At the MS-PBEl level, a nitrogen substitutional on oxygen (NO) (4-fold site) in Y6BiO12 [R-3, rhombohedral] (8.33% N) shows a DOS within ~0.4 eV of EF of 0.013 states/eV per atom.